Computed values

Within PBE, LuIrTe (F-43m) is found to have a formation enthalpy of -0.83 eV atom⁻¹.
Within PBE, monoclinic AsKSe2 (#9) is found to have a formation enthalpy of -0.63 eV atom⁻¹.